First-principles data

SCAN run on TiO2, film with its surfaces parallel to the (001) planes, thickness: approx. 14 Å finished: electron affinity χ = 3.83 eV